First-principles data

Formula & Space group & Case & Functional & Remark & Work function [eV] \\
\hline
Ni$_{4}$Cu$_{3}$ & I4/mmm, tetragonal & (100) surface, thickness t = 4.9 Å & HSE12s & doubtful & 4.1 \\